According to DD-r2SCANH with spin-orbit coupling, SrTeO3 [P21/c] has a DD-r2SCANH minimum direct gap minus fundamental gap of 0.13 eV. According to HSE06 hybrid DFT, CsYSe2 [R-3m] has a calculated smallest direct band-gap energy E_g,dir of 3.43 eV and a bandgap calculated with spin–orbit coupling (SOC) of 2.48 eV. According to r2SCAN meta-GGA, CsLiB2C14 [Pmmm, No. 47] has an E_f of -0.12 eV/atom. At the r2SCAN+D4 level, Li7Pt2Bi3 [P-3m1, No. 164] shows an E_f of -0.54 eV/atom. At the r2SCAN meta-GGA level, filled skutterudite NdOs4P12 shows a cell volume per atom of 15.6 Å³ per atom. According to r2SCAN meta-GGA, TiVGaGeC [Pnma] has a cell volume per atom of 13.7 Å³ per atom. At the r2SCAN meta-GGA level, Ni4Zn4As4H [Cm] shows a theoretical density of 7.38 g cm⁻³, an atomization energy per atom of 3.09 eV/atom and a N(E_F) of 0.471 per eV per atom. According to r2SCAN meta-GGA, CsK3LaBi3S8 [R-3m, No. 166] has a G-modulus of 23 GPa and a Young's modulus of 58 GPa. At the r2SCAN meta-GGA level, TaCoZn2 [F-43m] shows a maximum local moment m_max of 0.92 μB, a saturation magnetisation μ_0M_s of 0.00 T, an absolute value of the spin polarization at E_F of 0.00 % and an energy by which FM order is favored over the best competing order of -36.9 meV per magnetic atom. According to the study of doping limits (r2SCAN, against HSE06's band edges), CaCu2TiO4 [C2/c, No. 15] has a p-type Fermi-level pinning energy above the valence-band maximum of 0.03 eV and a CBM energy minus n-type Fermi-level pinning energy of 1.41 eV. At the r2SCAN+rVV10 level, MgInO(PO4) [Pnma, No. 62] shows an E_f of -2.51 eV/atom. At the r2SCAN meta-GGA level, Gd8RhTa7O32 [C2] shows a G-modulus of 74 GPa and a Young's modulus of 193 GPa.